1. VRuCoNi in Pmmm: PBEsol+DMFT largest lasting moment of a d shell in the paramagnet 0.518 μB, largest instantaneous moment of a d shell 1.853 μB
2. HfMoSi in Pnma, neutral Mo vacancy, 24-atom cell: PBEsol+DMFT largest lasting moment of a d shell in the paramagnet 0.107 μB, largest instantaneous moment of a d shell 1.751 μB
3. Ir<sub>3</sub>Rh<sub>2</sub> in I4/mmm: PBEsol+DMFT largest lasting moment of a d shell in the paramagnet 0.075 μB, largest instantaneous moment of a d shell 1.299 μB, mass enhancement of the quasiparticles 1.072
4. ScNi<sub>2</sub>Pt<sub>2</sub>Au in Imm2: PBEsol+DMFT largest lasting moment of a d shell in the paramagnet 0.230 μB, largest instantaneous moment of a d shell 1.033 μB, mass enhancement of the quasiparticles 1.571